Computed values

[SCAN+rVV10] orthorhombic iridium monoboride in #62: density of states within about 0.2 eV of the Fermi level = 0.098 states/eV per atom
[DFT (r2SCAN)] trigonal NaIrS2 in #164, (10-10) facet, slab thickness = 9.4 Å: surface energy = 0.93 J/m2
[hybrid DFT (HSE06)] orthorhombic Mn2ZrWO8 in #65, (010) facet, slab thickness = 7.0 Å (remark: not the ground state): ionization energy = 7.92 eV
[DFT (PBEsol)] orthorhombic Be3ZnSeTe3 in #25: shear modulus (Hill average) = 36.96 GPa, Young's modulus (Hill average) = 92.18 GPa, Poisson's ratio (Hill average) = 0.247, longitudinal speed of sound in a polycrystal = 4.595 km/s, transverse speed of sound in a polycrystal = 2.664 km/s, elastic Debye temperature = 313.7 K